MoAl2 (P4/mmm), neutral O interstitial, 36-atom cell, Al-rich / DFT-PBE / energy of formation -2.96 eV
rhombohedral GST-124 (R3m, No. 160), point defect Ge_i×, 28 atoms per supercell, pure elements as reference / r²SCAN+rVV10 (remark: doubtful: it includes the strain energy of another functional's geometry) / energy of formation 1.87 eV
SnO2 (I4/m), neutral Sn vacancy, 36-atom cell, O-rich / DFT-PBEsol / energy of formation 6.94 eV
trigonal Mg3Zn3S5Se (P3m1, No. 156), point defect V_Zn× (site 2 of 3), 48 atoms per supercell, pure elements as reference / r²SCAN+rVV10 (remark: doubtful: it includes the strain energy of another functional's geometry) / energy of formation 4.66 eV
cubic Li2AuCd (Fm-3m, No. 225), point defect Au_Li×, 32 atoms per supercell, pure elements as reference / PET-OMat-S (machine-learned potential) / energy of formation 0.22 eV
BaTiO3 (Amm2), neutral O interstitial, under +2.4% of biaxial strain in the (001) plane, 30-atom cell, from the pure elements / RPBE (remark: doubtful: it includes the strain energy of another functional's geometry) / energy of formation 2.86 eV
GeSi2C2Sn (I-4m2), neutral Ge-on-Si antisite, 30-atom cell, from the pure elements / MACE-MPA-0 (machine-learned potential) (remark: doubtful: it relaxed to a cell whose proportions differ from the given one's by over 8%) / energy of formation 0.35 eV
rhombohedral TiNbC2 (R-3m, No. 166), point defect V_Nb×, 28 atoms per supercell, pure elements as reference / PET-OMAD-S (machine-learned potential) / energy of formation 6.62 eV
orthorhombic YSc3In2N6 (Pmm2, No. 25), point defect V_Sc× (site 3 of 3), 24 atoms per supercell, pure elements as reference / SevenNet-l3i5+D3(BJ) (machine-learned potential) / energy of formation 7.53 eV
cubic Sc3TiN4 (Pm-3m, No. 221), point defect V_Ti×, 32 atoms per supercell, pure elements as reference / DFT (r2SCAN) / energy of formation 4.16 eV
Ti2C (Fd-3m), neutral C vacancy, 24-atom cell, C-rich / PW91 (remark: doubtful: it includes the strain energy of another functional's geometry) / energy of formation 2.93 eV
trigonal ordered Sn0.5Ge0.25Si0.25 (P3m1, No. 156), point defect V_Sn× (site 3 of 4), 32 atoms per supercell, pure elements as reference / DFT (LDA) (remark: doubtful: it includes the strain energy of another functional's geometry) / energy of formation 2.87 eV
cubic Li3Bi (Fm-3m), neutral Li vacancy (next to 4 Bi and 4 Li), 32-atom cell, Li-rich / DFT-PBE / energy of formation 0.89 eV
tetragonal ordered InP0.75Sb0.25 (I-42m, No. 121), point defect P_Sb×, 32 atoms per supercell, pure elements as reference / PBE+D3(BJ) (remark: doubtful: it includes the strain energy of another functional's geometry) / energy of formation -0.49 eV
galena (lead sulphide), point defect V_Pb×, lead-rich, 32 atoms/cell / DFT-PBEsol (remark: doubtful: it includes the strain energy of another functional's geometry) / energy of formation 2.65 eV
LuSi2 (P6/mmm), neutral Lu vacancy, 36-atom cell, Si-rich / DFT (r2SCAN) (remark: doubtful: it includes the strain energy of another functional's geometry) / energy of formation 1.52 eV